Computed values

intermetallic Sc3Co2NiSn3 in P-62m by r2SCAN → net magnetic moment 0.00 μB/atom
calcium platinum gold germanide CaPtAuGe2 in P4/nmm by r2SCAN → unscreened plasma energy of free electrons 5.34 eV, least unscreened plasma energy over polarisations 4.51 eV, lowest plasmon 13.71 eV, plasmonic quality −ε1/ε2 at 633 nm 0.47, sunlight absorbed by an opaque piece 37 %, daylight through a 10 nm film 35 %
Sn4TeS3 in Pm by r2SCAN+rVV10 shifted to the HSE06 gap → refractive index at long wavelengths 3.86, electronic permittivity 14.9, refractive index at 589 nm 5.29, birefringence at long wavelengths 0.238, birefringence at 589 nm 1.032, onset of direct absorption at 1 per μm 1.16 eV
intermetallic La2Pd3Al in P63/mmc by r2SCAN → interband ε2 (3 eV) 13, interband ε2 (5 eV) 8.1
Y3MgSc3S8 in R-3m by r2SCAN → wavelength (dip in reflectance) 510 nm, reflectance (dip in reflectance) 3 %
magnesium gold germanide Mg4Au3Ge in P4/mmm by r2SCAN → absorption of a small sphere in water (400 to 700 nm) 9.9 μm²/μm³, absorption of a small sphere in water (700 to 1350 nm) 1.4 μm²/μm³
intermetallic Ba3Zn5 in P63/mmc by r2SCAN → interband ε2 (0.5 eV) 59, interband ε2 (0.75 eV) 35, interband ε2 (1 eV) 25, interband ε2 (1.25 eV) 31, interband ε2 (1.5 eV) 27, interband ε2 (2 eV) 9.9
intermetallic LaMg4Ag2 in Cmmm by r2SCAN → mean Bader charge (La) 1.51 e, mean Bader charge (Mg) 0.77 e, mean Bader charge (Ag) -2.30 e